Compound  Symmetry  System  Theory  Remark  Result
the gas-phase ligand exchange BCl3 + SiH(CH3)3 → BHCl2 + SiCl(CH3)3  -  -  PBE0-D3(BJ)//ωB97X-D3(BJ)  not checked against measurements  enthalpy of the singlet transition state relative to the separated reactants at 298 K 47.4 kJ/mol
clean Ge-terminated Si(001)-(2×1)  -  neutral C atom on Si's site, 2.36 nm² cell  RPBE//r²SCAN+rVV10  r2SCAN+rVV10 missed its lab check  energy change on moving the atom from the ninth to the second layer -0.16 eV; layer-9-to-layer-3 segregation energy, inter-row position, negative values favour segregation 0.13 eV; energy change on moving the atom from the ninth to the third layer, beneath a dimer row -0.60 eV; energy of the atom in the fourth layer between the dimer rows relative to the ninth layer 0.11 eV; ΔE(9→4) under a dimer row, negative when favorable -0.51 eV; ΔE(9→6), negative when favorable -0.06 eV
Rh3P2  P-4m2  -  RPBE//rev-vdW-DF2  not checked against measurements; has imaginary modes  harmonic Gibbs free energy of formation at 200 °C from solid Rh and black phosphorus -0.689 eV per atom; harmonic Gibbs free energy of formation at 300 °C from solid Rh and black phosphorus -0.692 eV per atom; harmonic Gibbs free energy of formation at 400 °C from solid Rh and black phosphorus -0.694 eV per atom
alpha-aluminum(III) oxide  #167  F atom occupying an O lattice site, charge 0, spin 1/2, about C2 symmetry, nucleus: Al with 5 O at 1.82 to 2.02 Å, with the most spin, mean of 2 alike  PBEsol on HSE06 geometries  this charge is never the stable one  ²⁷Al nuclear quadrupole coupling constant (NQCC) -3.06 MHz; site spin magnetisation (Voronoi-cell integration) 0.176 electrons
gaseous Rh(CO)(PH3)  -  name: carbonyl(phosphine)rhodium  ωB97M-V//ωB97X-D3(BJ)  not checked against measurements  VIE 7.25 eV
HNMe2 adsorbed on Ru(0001), with a full layer of H in fcc hollows  -  coverage 0.99 per nm², intact  r²SCAN+rVV10  not checked against measurements  electronic adsorption energy ΔE<sub>ads</sub>, exothermic negative -0.67 eV
reaction of the F⁻ anion with Ge(OH)<sub>2</sub>F–OGe(OH)<sub>3</sub> (model compound for GeO<sub>2</sub>) that cleaves the Ge–O linkage in water  -  3 further explicit waters, etchant at 1 mol/L, associative path  PBE0-D3(BJ)/SMD//B3LYP-D4  this method missed its lab check  free energy of the pre-reaction complex with respect to the isolated reactants at 25 °C -7.3 kJ/mol; Gibbs energy of activation Δ‡G for TS1 measured from the isolated reactants (formation of the Ge-F bond, 25 °C) 8.5 kJ/mol; free energy of intermediate 1 (adduct) at 25 °C with respect to the separated reactants -25.7 kJ/mol; ΔG of TS2 vs. separated reactants (Ge–O formation, 25 °C) 8.3 kJ/mol; relative free energy at 25 °C of the adduct formed as the second intermediate, with the sum of the isolated reactants set to zero -1.8 kJ/mol; relative free energy of TS3 (2 H transfers, 25 °C, isolated reactants = 0) 27.9 kJ/mol
sinoite (disilicon dinitride oxide)  -  Fe atom occupying a Si lattice site, charge +1, spin 3/2, about C1 symmetry, nucleus: N with 2 Si at 1.76 to 1.77 Å and 1 Fe at 1.79 Å, 1.79 Å from the atom with the most spin  HSE06  the ground state is unsure  p contribution to the site's PAW-sphere spin magnetisation -0.149 electrons
monoclinic HfO2  P21/c  F on O's site next to F on O's site, charge -2, on the O site with 3 Hf at 2.04 to 2.14 Å, atom: F with 4 Hf at 2.25 to 2.67 Å, 1 F at 2.29 Å and 5 O at 2.49 to 2.71 Å, part of the defect  r²SCAN  -  F Bader charge q (ground state) -0.83 e
zinc monoselenide  -  W interstitial defect  r²SCAN  -  d<sub>NN</sub>(W–Zn) at q = +3 2.74 Å; d<sub>NN</sub>(W–Zn) at q = +2 2.59 Å; d<sub>NN</sub>(W–Zn) at q = +1 2.56 Å; d<sub>NN</sub>(W–Zn) at q = 0 2.56 Å
amorphous In-Ga-Zn oxide (In:Ga:Zn = 1:4:1)  -  Ga atom (with a share of the trapped electrons; neighbours O at 1.92, 1.94 and 1.96 Å; nearest metal In at 2.74 Å; 1.7 Å from the defect) at an O vacancy holding one H (charge -1; as H on metal; the missing O was bonded to 1 In and 2 Ga; nearest metals Ga at 1.7 Å, In at 1.8 Å, Ga at 2.3 Å, Ga at 3.2 Å and Ga at 3.3 Å)  r²SCAN ΔSCF  not checked against measurements; a learned potential made the glass; metals trap two of the electrons, and in HSE06 such forms are almost never as stable as charge +1; without the cell's charged background, about 0.2 eV higher per unit of positive charge  Ga 2p binding energy relative to the average for gallium in the defect-free film -0.55 eV
alpha-cobalt metal  -  vacancy, in the lowest form on its migration path  PBEsol  the same calculation in RPBE missed its lab check  trace of the relaxation volume tensor -3.2 Å^3
amorphous InGaZnO4 (cooled at 270 K/ps)  -  H atom (of a hydroxyl; nearest O at 0.983 and 1.66 Å; its O has Zn at 1.86 Å (which has 3 O), Zn at 1.96 Å (5 O)) at interstitial H (charge +1; as a hydroxyl; nearest metals Zn at 2.3 Å, Zn at 2.4 Å, Ga at 2.5 Å, Ga at 2.8 Å and In at 3.2 Å)  LAK on r²SCAN geometries  such values missed their lab check, which had only other elements; a learned potential made the glass  C_Q (e²qQ/h) of ²H 0.229 MHz; quadrupolar asymmetry 0.11
tetragonal SrTiO3  I4/mcm  vacancy of Sr next to interstitial H, charge 0, spin 1/2, about C1 symmetry, nucleus: Ti with 6 O at 1.84 to 2.10 Å, 2.06 Å from the atom with the most spin  DD-PBE0 on HSE06 geometries  this charge is never the stable one; some of the distortion may be the host's own  ⁴⁷Ti isotropic hyperfine coupling constant 3.16 MHz; dipolar hyperfine constant T for ⁴⁷Ti (A∥ = a<sub>iso</sub> + 2T) -0.20 MHz; nuclear quadrupole coupling constant C<sub>Q</sub> of ⁴⁷Ti -12.1 MHz; site spin magnetisation (Voronoi-cell integration) -0.028 electrons
SiF<sub>3</sub> adsorbed on the Mo(110) surface precovered with 14.3 × 10^14 Si atoms/cm²  -  1.12 nm² cell  rev-vdW-DF2  this method missed its lab check on clean surfaces  formation energy relative to HF(g), SiH<sub>4</sub>(g) and H<sub>2</sub>(g) -4.32 eV; ΔΔE_ads vs. clean surface (positive = weaker binding) 0.73 eV
gaseous SiMe2(NHtBu)  -  name: (tert-butylamido)dimethylsilicon  PBE0-D3(BJ)//ωB97X-D3(BJ)  not checked against measurements  VIE 6.53 eV; adiabatic IP 5.44 eV; E(neutral) − E(anion) with both at the neutral equilibrium geometry 0.13 eV; adiabatic electron affinity 0.72 eV; vertical detachment energy (VDE) of the anion 1.49 eV
amorphous oxide with a metal composition of In:Ga:Zn = 1:3:2  -  Ga atom (bonded to 6 O; to 4 O without the defect; 3.89 Å from the defect) at an O vacancy (charge +2; the missing O was bonded to 1 In, 1 Ga and 1 Zn; nearest metals In at 2.2 Å, Ga at 2.5 Å, Zn at 2.7 Å, Zn at 3.0 Å and Ga at 3.8 Å)  HSE06 on r²SCAN geometries  such values missed their lab check; a learned potential made the glass; includes a lasting rearrangement of the glass  C_Q(⁷¹Ga) 15.3 MHz
amorphous oxide with a metal composition of In:Ga:Zn = 2:1:1  -  In atom (bonded to 6 O at 2.13 to 2.33 Å), defect-free, quenched sample 5  HSE06 on r²SCAN geometries  such values missed their lab check, which had only other elements; a learned potential made the glass  ¹¹⁵In quadrupole coupling C_Q (eQV_zz/h) -143 MHz
wurtzite GaN  P63mc  B on Ga's site next to a vacancy of Ga, charge -3, C1 symmetry, local vibrational mode: the 4th highest of 6 found about its light atoms, mostly of atoms other than the defect's B, in a phonon gap  r²SCAN  the defect has a further local mode, which wasn't calculated; further local modes may be missing  fractional contribution to the mode's kinetic energy from the larger contributor of 2 nitrogen atoms 1.70 Å from the defect's boron 0.34; fraction of the mode's kinetic energy on an N atom 1.70 Å from the defect's B (smaller fraction of 2 such atoms) 0.27; normalized kinetic energy distribution (KED) weight in the mode for a neighboring N atom 1.73 Å away from the defect's B 0.11; fraction of the mode's kinetic energy localized on the defect's B atom 0.06; normalized kinetic energy distribution (KED) weight in the mode for a neighboring N atom 1.51 Å away from the defect's B 0.04
3C-SiC  F-43m  interstitial P, charge +5, no free-carrier scattering  PBEsol (partly with r²SCAN force constants) + T-matrix and Boltzmann transport  the same calculation in r2SCAN missed its lab check on dopants that give free carriers; the defect's scattering is probably a little low; may not be converged in the phonon mesh  κ<sub>lat</sub>(300 K) at a defect concentration of 1×10¹⁷ cm⁻³ 479 W m-1 K-1; lattice thermal conductivity at room temperature for a defect concentration of 1 × 10¹⁸ cm⁻³ 450 W m-1 K-1; lattice thermal conductivity (LTC) with 1 × 10^19 defects/cm^3 at room temperature 334 W m-1 K-1; lattice thermal conductivity at room temperature for a defect concentration of 1 × 10²⁰ cm⁻³ 158 W m-1 K-1
3C-SiC (F-43m) with N on 3.7% of the C sites (1.8×10²¹ cm⁻³)  -  periodic array of neutral dopants, at the undoped r2SCAN lattice, no spin-orbit coupling  r²SCAN  not checked against measurements  ΔE<sub>V</sub> on doping (host-core aligned) -0.075 eV; VBM spectral weight 96 %; VBM weight on N 0.9 %; E<sub>C</sub>(doped) − E<sub>C</sub>(undoped) with the host cores aligned -0.082 eV; remaining spectral weight at the bottom of the conduction band 99 %; N character at the bottom of the conduction band 1.6 %
MgCl<sub>2</sub>(10-14) facet  -  reaction Mg(DME)* + 2 Cl* → Mg vacancy + MgCl2(DME)(g) (DME = 1,2-dimethoxyethane) at a top Mg atom (originally bonded to 5 Cl), 1.56 nm² cell  ωB97M-V//r²SCAN+rVV10  not checked against measurements  ΔE<sub>des</sub> of the etch product 2.96 eV
gaseous CuF(vtms)  -  name: fluoro(vinyltrimethylsilane)copper  ωB97M-V without VV10//ωB97X-D3(BJ)  not checked against measurements  static isotropic electronic polarizability α<sub>iso</sub> 16.0 Å^3
indium monophosphide  -  As atom occupying an In lattice site, charge +2, no free-carrier scattering, 1e20 defects/cm³  HSE06 (partly with r²SCAN force constants) + T-matrix and Boltzmann transport  the same calculation in r2SCAN missed its lab check on dopants that give free carriers  mean phonon-defect scattering rate at 0.5 THz (mass perturbation only) 0.0055 ns⁻¹; mean phonon-defect scattering rate at 1 THz (mass perturbation only) 0.11 ns⁻¹; mean phonon-defect scattering rate at 1.5 THz (mass perturbation only) 0.88 ns⁻¹; mean phonon-defect scattering rate at 2 THz (mass perturbation only) 6.2 ns⁻¹; mean phonon-defect scattering rate at 3 THz (mass perturbation only) 34 ns⁻¹
gas-phase ion-pair formation e⁻ + VCl3(NMe2) → VCl2(NMe2)⁺ + Cl⁻ + e⁻  -  -  r²SCAN-D4//ωB97X-D3(BJ)  not checked against measurements  E<sub>th</sub> (thermochemical, 0 K) 7.79 eV
otherwise H-covered Si(001)-2×1  -  reaction SnH4(g) → SnH3* + H* (dissociative adsorption) at the two atoms of one dimer (bare Ge and bare Ge), 2.36 nm² cell  transition-state theory on r²SCAN+rVV10  this method missed its lab check on barriers  log10(rate/s⁻¹) per free site from the gas at 1 Torr, 600 °C 4.2; log10(rate/s⁻¹) per free site from the gas at 1 Torr, 800 °C 4.0; log10(rate/s⁻¹) per free site from the gas at 1 Torr, 1000 °C 3.8; log10 of the surface reaction rate constant in s⁻¹, starting from the adsorbed state, at 400 °C 11.3; log10 of the surface reaction rate constant in s⁻¹, starting from the adsorbed state, at 600 °C 11.5; log10 of the surface reaction rate constant in s⁻¹, starting from the adsorbed state, at 800 °C 11.6
Ta_Al defect 2.2 Å beneath the Al/Rh-terminated (110) surface of RhAl  -  -  RPBE on rescaled rev-vdW-DF2 geometries  the same calculation in rev-vdW-DF2 missed its lab check on pure metals  substitution energy of Ta for Al relative to bulk Ta and bulk Al 1.00 eV; segregation energy E<sub>seg</sub> with respect to the same type of site at a depth of 4.3 Å (negative if this site is favoured) -0.46 eV
W  Im-3m  free-standing 0.43 nm diameter [110] nanowire, 4 atoms per repeat, 300 K, current along the wire  PBEsol + non-self-consistent spin-orbit coupling on rescaled r²SCAN geometries  not checked against measurements  Sharvin conductance at a Fermi-level offset of -0.2 eV 3.00 G₀; Sharvin conductance at a Fermi-level offset of -0.1 eV 3.00 G₀; Sharvin conductance at a Fermi-level offset of +0.1 eV 3.16 G₀; Sharvin conductance at a Fermi-level offset of +0.2 eV 3.37 G₀
Cd on Ga's site in free-standing monolayer GaS  -  -  rev-vdW-DF2  -  favoured charge state q for E<sub>F</sub> in the middle of the gap -1 e
monoclinic Al<sub>13</sub>Rh<sub>4</sub>  #12  -  optB88-vdW//rev-vdW-DF2  -  harmonic formation enthalpy at 298 K -0.618 eV per atom
O adatom on H-terminated Ge(110) (one H per top-layer Ge atom)  -  coverage 0.74 per nm², reacted: OH (with H from the surface, on Ge)  rev-vdW-DF2//r²SCAN+rVV10  not checked against measurements; other products may be lower  reactive adsorption energy from the gas (negative if exothermic) -5.60 eV
β-ZrF<sub>4</sub>(100) decorated with a single ZrF<sub>4</sub> unit  -  ligand transfer F* + SiHCl(CH3)2 → Cl* + SiHF(CH3)2, which hands Cl to the added Zr atom (originally bonded to 6 F), 1.54 nm² cell  transition-state theory on ωB97M-V//r²SCAN+rVV10  r2SCAN+rVV10 missed its lab check on barriers; a lower path may exist  log10(rate/s⁻¹) per free site, from the gas at 1 Torr and 150 °C -1.0; log10(rate/s⁻¹) per free site, from the gas at 1 Torr and 250 °C -0.9; log10(rate/s⁻¹) per free site, from the gas at 1 Torr and 350 °C -0.7; log10 of the surface reaction rate constant in s⁻¹ at 150 °C, from the adsorbed state 4.1; log10 of the surface reaction rate constant in s⁻¹ at 250 °C, from the adsorbed state 5.6; log10 of the surface reaction rate constant in s⁻¹ at 350 °C, from the adsorbed state 6.6